| Crystal | Space group | Case | Functional | Electron affinity [eV] | expt. |
|---|---|---|---|---|---|
| InAlPAs | Cc, #9 | (010) surface, 8.2 Å film | HSE06@PBE | 3.75 | - |
| WMoS2Se2 | Cm | sheet, 3 layers | r2SCAN meta-GGA | 4.12 | - |
| LiI | Fm-3m | (110) surface, 12.8 Å film | PBEsol+D3 | 1.72 | LiI (Fm-3m): electron affinity 1.4 eV |
| zinc-blende BP | - | (110) surface, 16.0 Å film | PBEsol+D3 | 5.21 | - |
| Si | - | (111) surface, 12.6 Å film, hydrogen-capped | DFT (PBEsol) | 3.88 | - |
| NiS | P4_2/mmc, #131 | (101) surface, 8.5 Å film | HSE06 hybrid DFT | 4.68 | - |
| CsYHgSe3 | Cmcm, #63 | (110) surface, 8.1 Å film | HSE06@PBE | 2.70 | - |
| SiGe | P-3m1, #164 | (11-20) surface, 9.9 Å film, hydrogen-capped | DFT (PBE) | 3.47 | - |
| ZrSnS4 | P2/m, #10 | atomically thin sheet, 2 layers | rev-vdW-DF2 | 6.55 | - |
| Zn5S3Se2 | C2, #5 | (100) surface, 17.3 Å film | DFT-LDA | 4.50 | - |
| AlBN2 | - | sheet | HSE06 hybrid DFT | 1.65 | - |
| MoSeS | C2/m, #12 | atomically thin sheet, 2 layers | PBE+D3(BJ) | 4.10 | - |
| rock-salt LiBr | - | (001) surface, 8.3 Å film | HSE06@PBE | 1.46 | - |
| orthorhombic BaCl2 | Pnma | (001) surface, 4.7 Å film | LAK | 1.93 | - |
| Bi2Te3 | R-3m, #166 | atomically thin sheet, 1 layer | HSE06 hybrid DFT | 4.23 | Bi2Te3 (R-3m): electron affinity 5.2 eV |
| rutile HfO2 | - | (100) surface, 7.3 Å film | DFT (PBE) | 3.80 | HfO2 (phase not stated): electron affinity 2.7 eV |
| CdBiO2Cl | - | atomically thin sheet | DFT (PBEsol) | 3.65 | - |
| h-BN-type MgO | - | (11-20) surface, 7.0 Å film | DFT-LDA | 2.41 | MgO (Fm-3m): electron affinity 1 eV |
| Al3GaP4 | Cm, #8 | (010) surface, 7.7 Å film | DFT (PBE) | 3.92 | - |
| AlN | - | film with its surfaces parallel to the (001) planes, about 8 Å thick | HSE06@PBE | 1.22 | - |
| InAlN2 | Pna2_1, #33 | (100) surface, 8.6 Å film | DFT (PBE) | 4.30 | - |
| Ga2AlPAs2 | P3m1, #156 | (11-20) surface, 4.0 Å film | PBE0@PBE | 3.03 | - |
| InCu3O2 | R-3m, #166 | (0001) surface, 13.1 Å film | PBE+D3(BJ) | 3.95 | - |
| ScIn3Te4 | - | (100) film, about 8 Å thick, with S for the outermost Te | HSE06 hybrid DFT | 4.61 | - |
| Sr2PdO3 | Immm, #71 | (001) surface, 12.7 Å film | HSE06@PBE | 2.07 | - |
| theta-Al2O3 | - | (001) surface, 22.0 Å film | BLYP | 3.48 | Al2O3 (phase not stated): electron affinity 1.92 eV |
| monoclinic ZnWO4 | - | (001) surface, 10.0 Å film | HSE06@PBE | 3.95 | - |
| α-GeTe | - | (11-20) surface, 4.2 Å film | DFT (PBEsol) | 4.08 | GeTe (R3m): electron affinity 4.2 eV (2e+20 carriers per cm³, from Al-Al2O3-GeTe junction, tunnelling) |
| Hg5Se2Te3 | Imm2, #44 | (100) surface, 4.6 Å film | revPBE+D3 | 3.43 | - |
| SnC | P63mc | (10-10) surface, 9.2 Å film, hydrogen-capped | vdW-DF-C09 | 2.54 | - |
| Al3PAs2 | Imm2, #44 | (010) surface, 12.0 Å film | DFT (PBE) | 4.32 | - |
| NaBiS2 | R-3m, #166 | (11-20) surface, 4.0 Å film | HSE06 hybrid DFT | 2.29 | - |